Calculated properties

r2SCAN run on BiNi4CoSb4 (Cmcm) finished: crystal density = 9.40 g/cm^3, energy above the convex hull of competing phases = 52 meV/atom, cohesive energy = 3.73 eV/atom, N(EF) = 0.51 per eV per atom
r2SCAN run on NiYSi2 (Cmcm) finished: crystal density = 5.24 g/cm^3, energy above the convex hull of competing phases = -30 meV/atom, cohesive energy = 5.40 eV/atom, N(EF) = 0.34 per eV per atom
r2SCAN run on Co2AlSi (Fm-3m), face: (2 1 1) finished: area-weighted mean surface energy from the Wulff construction = 1.95 J/m2, flatness of the crystal's equilibrium form = 1, elongation of the crystal's equilibrium form = 1, equilibrium crystal shape (ECS) sphericity Ψ = 0.90, ΔEf (5 nm particle) = -0.342 eV/atom, {211} Wulff area fraction = 0.0 %
an optimally tuned hybrid (PBE-based, with a spin-orbit correction) run on AlCdNaP2 (P2/m) finished: min. direct gap minus Eg (optimally tuned hybrid DFT) = 0.05 eV
r2SCAN run on ZrPbCa2O6 (P2_1/c), (010)-oriented surface finished: surface formation energy = 1.19 J/m2
r²SCAN+U run on SnNiLa2O6 (P2_1/c) finished: calculated band-gap energy = 3.70 eV
HSE06 run on Ta4Sr3O12F2 (R-3m) finished: calculated band-gap energy = 4.96 eV
r²SCAN+rVV10 run on Mg5Bi2Te2 (P-4m2), neutral Te vacancy, Te-rich finished: formation energy = 3.96 eV
r2SCAN run on Ta12La2O33 (Cmmm) finished: enthalpy of formation = -3.20 eV/atom
r2SCAN run on ordered Ba0.5Sr0.5Ca2Ru4Si4 (P-42m) finished: bulk elastic modulus = 116 GPa
HSE06 run on Mg3K3SbAs2 (Cmme) finished: calculated band-gap energy = 1.91 eV
r2SCAN run on RaSn2O5 (P21/c), (010) surface finished: electron affinity χ from a semilocal functional = 2.05 eV, VBM depth below vacuum (semi-local functional) = 5.07 eV
r2SCAN run on Ir7CuO17 (P-1) finished: shear modulus = 90 GPa, tensile modulus = 238 GPa
r2SCAN run on CaGe4O9 (P321), (20-21)-oriented surface finished: surface formation energy = 1.02 J/m2
r2SCAN run on CoScGe (I4/mmm) finished: bulk elastic modulus = 107 GPa
DD-r²SCANH with spin-orbit coupling run on Cu2Al2SeS3 (C2) finished: difference between the lowest direct and fundamental band gaps (E_dir − Eg) in DD-r2SCANH = 0.00 eV